According to r2SCAN, S on C's site next to a vacancy of C in 4H-SiC (space group P63mc) (on the hexagonal site of C and the quasi-cubic site of C, net spin 1 μB at charge +3 and 0 μB at charge +2) (remark: the pair isn't bound at some charges; such energies were too low in their lab check) has a vertical emission energy if radiative (electron capture at charge +3) of 1.80 eV and a vertical photoionization energy (hole release from charge +3) of 0.80 eV.
According to r2SCAN+rVV10, a Xe atom (no bond to the surface) of reacted XeF2 (split into Xe (with no bond to the surface) and 2 × F (on Mg)) on bare MgO(100) (coverage 0.71 per nm²) (remark: other products may be lower) has a height above the adsorbate-free surface's top heavy atom of 3.4 Å.
At the r2SCAN+rVV10 level, a free-standing (001) slab of polar orthorhombic (Pca21) HfO2 with 6 cation layers (polar axis c, 1×2 cell, 2 OH⁻ on the positive face and 2 H⁺ on the negative face, doped with 1 Ce for Hf per 52 Å² cell, dopants in the middle layers) (remark: not checked against measurements; includes a lasting rearrangement of the host) shows a mean change on doping in the bond vectors of cation layer 1 (counted from the polarization's positive face) of 0.01 Å, a mean change on doping in the bond vectors of cation layer 2 (counted from the polarization's positive face) of 0.02 Å, a mean change on doping in the bond vectors of cation layer 3 (counted from the polarization's positive face) of 0.05 Å, a mean change on doping in the bond vectors of cation layer 4 (counted from the polarization's positive face) of 0.19 Å, a mean change on doping in the bond vectors of cation layer 5 (counted from the polarization's positive face) of 0.35 Å and a mean change on doping in the bond vectors of cation layer 6 (counted from the polarization's positive face) of 0.27 Å.
At the harmonic transition-state theory on optB88-vdW//rev-vdW-DF2 level, the reaction Ir(MeCp)(cod)* → Ir(MeCp)* + cod* on Ir(211) precovered with 7.7 O per nm² (1.82 nm² cell, cod: 1,5-cyclooctadiene) (remark: the same calculation in rev-vdW-DF2 missed its lab check on clean surfaces' barriers; an adsorbed state may be short-lived; DFT didn't follow the whole path; may be too fast, as any rise to the separated fragments isn't counted) shows a log10 of the forward rate constant in s⁻¹ (200 °C) of 1.9, a log10 of the forward rate constant in s⁻¹ (300 °C) of 3.9 and a log10 of the forward rate constant in s⁻¹ (400 °C) of 5.3.
At the RPBE//r2SCAN+rVV10 level, the ligand transfer F* + GaCl3 → Cl* + GaFCl2, which hands Cl to the added Al atom (originally bonded to 5 F) on α-AlF3(01-12) with an added AlF3 monomer (1.92 nm² surface cell) (remark: r2SCAN+rVV10 missed its lab check on barriers; a higher saddle may lie on the way; a lower path may exist; the barrier may be largely the molecule's release from another site) shows an activation barrier (from the adsorbed state) of 1.24 eV, a transition-state energy (relative to the separated reactants) of 0.82 eV and a reverse barrier (from the adsorbed products) of 0.56 eV.
At the r2SCAN+rVV10//rev-vdW-DF2 level, HCOOH* → HCO* + OH* over Ru(10-15) precovered with acetylacetonate at 1.8 nm⁻² (1.69 nm² cell, acac: acetylacetonate) (remark: the same calculation in rev-vdW-DF2 missed its lab check on clean surfaces' barriers) shows an activation barrier from the adsorbed reactant of 0.45 eV and a reverse activation barrier from the separately adsorbed products of 1.43 eV.
At the LDA on r2SCAN+rVV10 geometries level, an isolated (10-10)-oriented La2O3 film with 4 cation layers, taken from the hexagonal P-3m1 structure (indexed using lattice parameters 3.9, 3.9 and 6.1 Å, 2×1 simulation cell, 2 HF per 48 Å² added to each of the two surfaces) (remark: not checked against measurements; sensitive to the arrangement of H) shows a magnitude of the difference between its faces' vacuum levels of 0.01 eV.
At the r2SCAN level, Ga on Al's site next to Mg on Al's site in alpha-Al2O3 (space group R-3c) (charge -1) (remark: such values missed their lab check) shows an initial-state O 1s binding-energy shift from the perfect crystal (one atom 1.4 Å from the defect's centre, the lower in value of 2 sorts there) of -0.93 eV, an initial-state O 1s binding-energy shift from the perfect crystal (one atom 1.4 Å from the defect's centre, the higher in value of 2 sorts there) of -0.66 eV, an initial-state O 1s binding-energy shift from the perfect crystal (one atom 2.3 Å from the defect's centre, the lower in value of 2 sorts there) of -0.88 eV, an initial-state O 1s binding-energy shift from the perfect crystal (one atom 2.3 Å from the defect's centre, the higher in value of 2 sorts there) of -0.40 eV, an initial-state O 1s binding-energy shift from the perfect crystal (one atom 2.6 Å from the defect's centre, the lower in value of 2 sorts there) of -0.98 eV and an initial-state O 1s binding-energy shift from the perfect crystal (one atom 2.6 Å from the defect's centre, the higher in value of 2 sorts there) of -0.15 eV.
At the r2SCAN+rVV10 level, a niobium substitutional on magnesium in ordered Mg0.5Zn0.5Se (space group P-4m2, tetragonal) (ordered alloy) shows a distance from the Nb atom to its nearest neighbour, Se (charge 0) of 2.60 Å and a displacement of the Nb atom from the lattice site (charge 0) of 0.07 Å.
At the level of a collision-limit estimate on ωB97M(2)//PBE0-D3(BJ), the gas-phase reaction Hf(OH)(OMe)3 → Hf(OMe)3 + OH (remark: not checked against measurements) shows a log10 of an upper bound on the high-pressure rate constant in s⁻¹ (200 °C) of -41.4, a log10 of an upper bound on the high-pressure rate constant in s⁻¹ (300 °C) of -31.1 and a log10 of an upper bound on the high-pressure rate constant in s⁻¹ (400 °C) of -23.8.
According to r2SCAN, an O atom (bonded to 1 Ga and 3 Zn at 1.81 to 2.36 Å) in amorphous mixed oxide of indium, gallium and zinc in the atomic proportions 1:3:6 (quenched, defect-free, sample ID 5) (remark: such values missed their lab check; a learned potential made the glass) has a quadrupole coupling C_Q of ¹⁷O of 4.15 MHz and a field-gradient asymmetry η of 0.45.
At the binary-encounter-Bethe (BEB) theory on G0W0 levels//ωB97X-D3(BJ) level, gaseous ZrCl4(AsH3) (name: (arsine)tetrachlorozirconium) (remark: not checked against measurements) shows a total electron-impact ionization cross section at 12 eV of 0.332 Å², a total electron-impact ionization cross section at 15 eV of 3.51 Å², a total electron-impact ionization cross section at 20 eV of 9.52 Å², a total electron-impact ionization cross section at 30 eV of 17.0 Å², a total electron-impact ionization cross section at 50 eV of 22.4 Å² and a total electron-impact ionization cross section at 70 eV of 23.1 Å².
At the HISS level, substitutional Si on an Hf site near the amorphous HfO2/amorphous In3GaZn2O8 interface (6.2 Å from interface 1 in a-HfO2, coordinated by 6 O) (remark: one site in one model; shallow levels aren't counted) shows a stable charge across the gap of amorphous In3GaZn2O8 of 0.00 e.
According to ωB97M-V/C-PCM//B3LYP-D4, the reaction of the OH⁻ anion with Ge(SiH3)(OH)2–SiH3 (model compound for SiGe) that cleaves the Ge–Si linkage in water (with 1 more explicit water and 1 M etchant, adduct-forming associative path) (remark: this method missed its lab check; with so few waters the barrier may be far off; ωB97M-V's barriers for Ge and SiGe are far above those from measured etch rates) has a Gibbs energy barrier at 25 °C (largest rise from the reactants or any minimum reached first) of 51.2 kJ/mol and a log10 of the Eyring rate per bond in s⁻¹ (25 °C, 1 mol/L of etchant) of 3.8.
According to r2SCAN-D4//ωB97X-D3(BJ), the gas-phase dissociation B(iPr)3 → B(iPr)2 + iPr (remark: not checked against measurements) has a bond dissociation energy at 0 K of 3.68 eV.
According to r2SCAN, cation-codoped polar orthorhombic HfO2 containing La (6.25% of cation sites) and Ta (6.25% of cation sites) ((001)-oriented film at -2% biaxial strain, single Hf28La2Ta2O64 special quasirandom structure, lowest unconstrained polarization-switching path found for 32 formula units) (remark: not checked against measurements) has a switching barrier of 34.2 meV per formula unit.
According to HSE06 on r2SCAN geometries, an In atom (bonded to 5 O and 1 H; to 5 O without the defect; 2.02 Å from the defect) at an O vacancy holding one H (charge +1; as H on metal; the missing O was bonded to 4 In; nearest metals In at 2.3 Å, In at 2.4 Å, In at 2.5 Å, In at 2.5 Å and In at 3.0 Å) in In2O3 in the amorphous state (remark: such values missed their lab check, which had only other elements; a learned potential made the glass; the sign means little, as η is near 1) has a quadrupole coupling C_Q of ¹¹⁵In of -101 MHz.
At the HSE06 level, the nitrogen–strontium complex (N_O–Sr_Hf) in ferroelectric orthorhombic HfO2 (minimum-energy configuration at every charge state) (remark: the supercell may bias an open shell's anisotropy; its two charges lie on unlike sites or axes; not checked against measurements) shows a transition level above the valence band top at a hydrostatic volume change of -1.5% (+1/0) of 1.833 eV, a transition level above the valence band top at a hydrostatic volume change of +1.5% (+1/0) of 1.915 eV, a transition level above the valence band top at -2% biaxial strain in the (001) plane (+1/0) of 1.549 eV, a transition level above the valence band top at +2% biaxial strain in the (001) plane (+1/0) of 2.206 eV, a transition level above the valence band top at -1% strain under uniaxial stress along [100] (+1/0) of 1.908 eV and a transition level above the valence band top at +1% strain under uniaxial stress along [100] (+1/0) of 1.840 eV.
According to HISS, carbon on the oxygen site with added hydrogen near the interface of a-Al2O3 on a-InGaZn4O7 (0.3 Å from interface 1 on the amorphous Al2O3 side) (remark: one site in one model; includes a wider rearrangement of the stack; its depth differs with its charge; the passivant doesn't stay bonded at the defect; a nearby site is lower; a lower state of another sort isn't counted; an unsure charge correction; not checked against measurements) has a passivation reaction energy (negative if exothermic) exchanging atoms with H2 molecules (Fermi level at mid-gap of amorphous InGaZn4O7) of -1.31 eV.
According to r2SCAN, an O vacancy with added 2 H near the interface of SiO2 on the polar faces of 4H-SiC (model 3) (in a-SiO2 0.8 Å from interface 1, the Si-face 4H-SiC(0001)/a-SiO2 interface) (remark: one site in one model; not checked against measurements) has a binding energy (positive if bound) relative to 2 free H atoms (charge +2 before and after) of 7.23 eV, a binding energy (positive if bound) relative to 2 free H atoms (charge +1 before and after) of 6.46 eV, a binding energy (positive if bound) relative to 2 free H atoms (charge 0 before and after) of 5.15 eV, a binding energy (positive if bound) relative to 2 free H atoms (Fermi level at the VBM of 4H-SiC) of 6.00 eV, a binding energy (positive if bound) relative to 2 free H atoms (Fermi level at mid-gap of 4H-SiC) of 5.15 eV and a binding energy (positive if bound) relative to 2 free H atoms (Fermi level at the CBM of 4H-SiC) of 5.15 eV.
According to r2SCAN+rVV10//rev-vdW-DF2, (CH3)3CNH2* → CH3C(CH2)(CH3)NH2* + H* on Rh(111) precovered with 6.0 Cl/nm² (surface cell area 1.01 nm²) (remark: the same calculation in rev-vdW-DF2 missed its lab check on clean surfaces' barriers; the barrier may be too high, as the path starts above the reactants' lowest state; the slab's lower magnetic state isn't used) has an activation barrier from the adsorbed reactant of 0.82 eV and an energy of the transition state less that on the clean surface, both relative to the gas of 0.42 eV.
At the PBEsol on rescaled r2SCAN geometries level, cleavage along the (0001) plane of CrSi2 (space group P6222, hexagonal) (C40, Cr–Si/Cr–Si cleavage, interplanar distance 2.10 Å at the cut) (remark: not checked against measurements) shows a relaxed work of separation (both faces together, in the 1×1 cell) of 4.34 J/m², a rigid work of separation (both faces together, unrelaxed) of 4.64 J/m² and a peak traction (in rigid separation, estimated at r2SCAN's peak opening) of 37.5 GPa.
According to TASK, O_i near the a-ZrO2/a-Al2O3 interface (2.6 Å from interface 2 in a-Al2O3, coordinated by 2 Al and 1 O in the +2 charge state and by 3 Al in the -2 charge state) (remark: one site in one model; a metastable level in HSE06; the defect moves or rebonds away from this site; its depth differs with its charge; the same calculation in HSE06 missed its lab check) has a transition level above valence band of amorphous ZrO2 (0/-1) of 1.24 eV.
According to DD-PBE0 on HSE06 geometries, the germanium–hydrogen complex (Ge_Al–H_i) in 2H-AlN (charge +1, spin 1/2, about Cs symmetry, nucleus: N with 4 Al at 1.87 to 1.90 Å, 2.32 Å from the atom with the most spin) (remark: this charge is never the stable one) has an isotropic ¹⁴N hyperfine coupling a of 8.62 MHz, an axial ¹⁴N hyperfine coupling b (A∥ = a + 2b) of 3.11 MHz, a quadrupole coupling eQVzz/h of ¹⁴N of 0.08 MHz and a net spin on the atom (in its Voronoi cell) of 0.055 electrons.
According to LDA on rescaled PBEsol geometries, the ledge along [01-1] characteristic of vicinal planes tilted towards (111) from the (211) face of W (space group Im-3m, cubic) (no reconstruction, monolayer-high, from the (855) vicinal surface with 11.8 Å wide terraces) (remark: such dipoles came out smaller than the few measured ones) has a step dipole moment per period (positive if it lowers the work function) of 0.159 D.
According to ωB97M-V//r2SCAN+rVV10, the reaction AsH2C(CH3)3(g) + Cl* → AsHC(CH3)3* + HCl(g) (exchange with a surface group; the molecule's H atom bonds to the surface group's Cl atom, and the rest of the molecule stays on the surface) at a surface Ga atom on otherwise clean GaAs(111)A-2×2 (a neighbouring As bears H, 1.66 nm² cell) (remark: not checked against measurements) has an adsorption energy before reaction (negative if bound) of -1.01 eV, a reaction energy (from the separated reactants to the separated products) of 1.00 eV, a reaction energy (from the separated reactants to the adsorbed products, before desorption) of 0.76 eV and a desorption energy of the gaseous product of 0.24 eV.
According to harmonic transition-state theory on rev-vdW-DF2, the reaction SiH3CH3* → SiH2CH3* + H* on Si-terminated Mo3Si(110) precovered with 3.7 PF3 per nm² (1.35 nm² cell) (remark: this method missed its lab check on clean surfaces' barriers; the layer rearranges into a higher form than its reference, and a lower one may exist; the saddle has no imaginary mode on a rigid slab) has a log10 of the forward rate constant in s⁻¹ (200 °C) of 11.7, a log10 of the forward rate constant in s⁻¹ (300 °C) of 11.9, a log10 of the forward rate constant in s⁻¹ (400 °C) of 12.0 and a log10 of the backward rate constant in s⁻¹ (300 °C, per site at unit coverages) of 10.1.
According to rev-vdW-DF2, SiH2Cl2* dissociation to SiH2Cl* and Cl* on CH3CH(CH3)O-precovered (4.4 nm⁻²), Si-terminated C54-TiSi2(111) (surface cell area 1.36 nm²) (remark: not checked against measurements; the surface itself rearranges; the layer rearranges into a lower form than its reference; an adsorbed state may be short-lived; the layer rearranges into a higher form than its reference, and a lower one may exist; the layer has a lower arrangement that the search missed; the search may have missed a lower arrangement of the layer) has a reaction energy (each species adsorbed separately) of 0.53 eV.
At the r2SCAN level, aluminum segregated at the Ru(0001)∥N-terminated WC-type TaN(0001) coincidence interface (solute coverage 1 atom per 1.01 nm², 16:13 coincidence cell, 13.9° rotation, TaN strained 2.2% and 2.2%) (remark: not checked against measurements; an idealized interface, with no sites tried inside the TaN) shows a segregation energy from a substitutional site in bulk Ru (negative if bound) (most stable site) of -0.96 eV.
At the HSE06 level, a selenium substitutional on oxygen in monoclinic O2Zr (O site type: 4 × Zr at mean 2.21 Å, spin polarization 1 μB at q = +5 and 0 μB at q = +4) (remark: it has rearranged away from the named sites; one charge is never the lowest (negative U); an unsure charge correction) shows a mass-weighted displacement ΔQ between the charge states (+5/+4) of 2.27 amu^½ Å and a largest displacement of an atom between the charge states (+5/+4) of 0.14 Å.
At the ωB97M-V/C-PCM//B3LYP-D4 level, Zn-O bond cleavage in Zn(OH)(H2O)2-OSn(OH)3 (a cluster model for In, Ga, Zn or Sn oxides such as IGZO or ITO) by aqueous H3PO4 (3 additional explicit water molecules, 1 M etchant, pathway in which the metal first binds the incoming group) (remark: this method missed its lab check; a structure keeps a stray imaginary mode; includes the metal's uptake of water; the metal may hold too few waters; forms with a further bridge, which can be much lower, were left out) shows a Gibbs energy of the first transition state relative to the separated reactants (Zn-O forms, 25 °C) of -132.6 kJ/mol.
According to PBEsol, a single Co adatom on Pt(111) under 3% of biaxial tension has a distance to the nearest Pt atom (at the easiest hop's saddle) of 2.30 Å, a height above the clean surface's outermost atom (at the easiest hop's saddle) of 1.56 Å, a Bader charge (at the easiest hop's saddle) of 0.50 e and a magnitude of its Hirshfeld spin moment (at the easiest hop's saddle) of 2.24 μB.